Calculated properties

Co3Ni2Cu in P3m1 / GGA-PBEsol / ΔE_f 0.03 eV/atom
Cd2HgSe2Te in P3m1 / DFT-LDA / ΔE_f -0.36 eV/atom
Ti3MoB4 in R-3m / r²SCAN / ΔE_f -0.45 eV/atom
Ga2ScAlO6 in C2/m / HSE / ΔE_f -2.52 eV/atom